According to r²SCAN, NbFe5 intermetallic [F-43m] (at 6 GPa) has a lattice constant a of 6.691 Å, a density of 8.252 g/cm³, a mean distance to the nearest neighbour of 2.497 Å and a mean distance from the Fe site to its first shell of neighbours of 2.541 Å.